Simulation summary

PET-OMAD-S+D3(BJ) (machine-learned potential) gives Mg on the Au site (Mg_Au) in fischesserite (Ag3AuSe2) (1-in-4 replacement) a substitution energy of -1.06 eV. HSE06 predicts that Ta on the Zn site (Ta_Zn) in ZnGeO3 ilmenite (1-in-8 replacement) (remark: doubtful: it includes the strain energy of another functional's geometry) has a substitution energy of 1.86 eV. r2SCAN gives Mn substituting for Cr (site 2 of 2) in LaCr4Se8 [R-3m] (1 in 8) (remark: doubtful: it includes the strain energy of another functional's geometry) a substitution energy of -0.05 eV. PET-MAD-S 1.6 (machine-learned potential) gives As substituting for Se in Cd2ZnSeTe2 [Cm] (1 in 6) a substitution energy of 1.47 eV. PBEsol gives Mg on the vanadium site (Mg_V) in orthorhombic VSe [Cmcm, orthorhombic] (1-in-16 replacement) a substitution energy of -0.84 eV. rVV10 predicts that Cd on the Sn site (Cd_Sn) in 4H-SnS2 [P63mc, hexagonal] (1-in-18 replacement) has a substitution energy of 1.76 eV. PBEsol predicts that Sb on the S site (Sb_S) (site 3 of 3) in monoclinic Ca6S5 [C2/m, monoclinic] (1-in-15 replacement) has a substitution energy of 2.94 eV. r²SCAN+D3(BJ)+SOC predicts that Sb substituting for As (site 1 of 2) in B5N3As2 [Cm] (1 in 6) (remark: doubtful: it includes the strain energy of another functional's geometry) has a substitution energy of 3.28 eV. PBEsol gives Ta on the Zr site (Ta_Zr) in rhombohedral NaZr2AsTe2 [R-3m, rhombohedral] (1-in-8 replacement) a substitution energy of 2.07 eV. PBEsol gives Ga on the Nb site (Ga_Nb) in tetragonal LaNbO4 [I41/a, tetragonal] (1-in-8 replacement) a substitution energy of 7.93 eV. r2SCAN predicts that Zn on the Ge site (Zn_Ge) (5-fold site) in orthorhombic La2ScRh4Ge3 [C222, orthorhombic] (1-in-9 replacement) has a substitution energy of 1.27 eV. PET-OMat-S+D3(BJ) (machine-learned potential) gives Bi on the Sn site (Bi_Sn) in monoclinic Sn2GeS2Se4 [C2/m, monoclinic] (1-in-6 replacement) a substitution energy of 1.06 eV. HSE06 predicts that Sn on the Ga site (Sn_Ga) in TlSe-type InGaSe2 (1-in-8 replacement) (remark: doubtful: it includes the strain energy of another functional's geometry) has a substitution energy of 1.20 eV. HSE06 gives Fe on the Cu site (Fe_Cu) in monoclinic Ca3Cu2Al7 [C2/m, monoclinic] (1-in-6 replacement) (remark: doubtful) a substitution energy of 0.61 eV. BEEF-vdW predicts that H on the O site (H_O) in cubic antiperovskite Ca3GeO [Pm-3m, cubic] (1-in-7 replacement) has a substitution energy of 6.39 eV. PBEsol predicts that Au on the Ag site (Au_Ag) in cubic YAg2Al [Fm-3m, cubic] (1-in-32 replacement) has a substitution energy of -0.81 eV. PBEsol gives Hg substituting for Zn in CsAuZnTe2 [C2/m] (1 in 6) a substitution energy of 0.54 eV. r²SCAN+SOC gives Sn substituting for Ge in Ba2Mg6Ge3 [P31m] (1 in 9) (remark: doubtful: it includes the strain energy of another functional's geometry) a substitution energy of -0.01 eV. r2SCAN gives Pb on the Sb site (Pb_Sb) in a sheet of ScSbSe3 (1-in-4 replacement) a substitution energy of -0.20 eV. PBEsol gives As on the Pb site (As_Pb) (5-fold site) in monoclinic Cs3NaPb4 [P21/m, monoclinic] (1-in-16 replacement) (remark: doubtful) a substitution energy of 0.02 eV. r2SCAN predicts that Cr substituting for Mo (site 2 of 2) in VMo2TaS8 [Pmm2] (1 in 4) (remark: doubtful: it includes the strain energy of another functional's geometry) has a substitution energy of 0.76 eV. PBEsol predicts that Pt substituting for Ru in RuO2 [Pa-3] (1 in 8) has a substitution energy of 1.48 eV. PBEsol predicts that Ta on the Ga site (Ta_Ga) in rhombohedral GaS [R-3m, rhombohedral] (1-in-14 replacement) (remark: doubtful: it includes the strain energy of another functional's geometry) has a substitution energy of 2.43 eV. PBEsol+D3 predicts that Rb substituting for Cs in Cs2Sb2Al2O7 [P-3m1] (1 in 6) (remark: doubtful: it includes the strain energy of another functional's geometry) has a substitution energy of 0.10 eV. LDA predicts that Hg on the Zn site (Hg_Zn) in tetragonal ZnCN2 [I-42d, tetragonal] (1-in-12 replacement) (remark: doubtful: it includes the strain energy of another functional's geometry) has a substitution energy of 2.37 eV. HSE06 predicts that Nb on the Ni site (Nb_Ni) in B2 NiAl [Pm-3m, cubic] (1-in-16 replacement) (remark: doubtful) has a substitution energy of 2.43 eV. r2SCAN gives Ni on the Ir site (Ni_Ir) in L10 VIr [P4/mmm, tetragonal] (1-in-16 replacement) a substitution energy of 0.64 eV. BEEF-vdW predicts that Hg on the In site (Hg_In) in monoclinic InGa2Sb3 [C2, monoclinic] (1-in-6 replacement) (remark: doubtful: it includes the strain energy of another functional's geometry) has a substitution energy of 0.41 eV. PET-OMAD-S (machine-learned potential) predicts that Pb substituting for As in TaNb5AsP5 [P1] (1 in 4) has a substitution energy of 3.17 eV. PET-MAD-S 1.6+D3(BJ) (machine-learned potential) predicts that Li on the Hg site (Li_Hg) in tetragonal Ag2HgSnTe4 [I-42m, tetragonal] (1-in-4 replacement) has a substitution energy of -1.39 eV. PET-OMAD-S (machine-learned potential) predicts that Sr on the La site (Sr_La) (next to 3 S and 3 Se) in rhombohedral La8AsSe4S3 [R-3m, rhombohedral] (1-in-16 replacement) has a substitution energy of -0.14 eV. HSE06 gives As on the Bi site (As_Bi) (next to 1 Sb and 5 Se) in monoclinic Bi3SbSe3 [P21/m, monoclinic] (1-in-12 replacement) (remark: doubtful: it includes the strain energy of another functional's geometry) a substitution energy of 0.50 eV.